First-principles data

With vdW-DF3-opt1, we obtain for MgYAlGe2 (magnesium yttrium aluminum germanide) [P3m1, #156] a formation energy of -0.55 eV per atom.

With MS2, we obtain for Mg6Ga2N (magnesium gallium nitride) [Fm-3m, #225] a formation energy of -0.28 eV per atom.

Calculations on BaBi2O6 (barium bismuth oxide) [P-31m, #162] with DFT (r2SCAN) yield a formation energy of -1.53 eV per atom.

With hybrid DFT (HSE06), we obtain for KBeBr3 (potassium beryllium bromide) [Cmc21, #36] a formation energy of -1.51 eV per atom.

With DFT (PBEsol), we obtain for InGa5B2P8 [R3m, #160] a formation energy of -0.17 eV per atom.

With PBEsol+D3(BJ), we obtain for Cs2Mg2PAs [P4mm, #99] (remark: doubtful: it includes the strain energy of another functional's geometry) a formation energy of -0.70 eV per atom.

Calculations on intermetallic NiCu2In [P4/mmm, #123] with r2SCAN-L yield a formation energy of -0.02 eV per atom.

Calculations on LuAlSi2 (lutetium aluminum silicide) [P-3m1, #164] with SG4 yield a formation energy of -0.45 eV per atom.

With DFT (LDA), we obtain for intermetallic Mg4AuCu3 [P4/mmm, #123] a formation energy of -0.22 eV per atom.

Calculations on Cd5SSe2Te2 [R3m, #160] with hybrid DFT (HSE06) yield a formation energy of -0.50 eV per atom.

Calculations on Zr2TiPt3GeSi2 [Imm2] with DFT (PBEsol) yield a formation energy of -1.01 eV per atom.

Calculations on ordered AlP0.6Sb0.4 [R3m, #160] with PET-OMat-S (machine-learned potential) yield a formation energy of -0.36 eV per atom.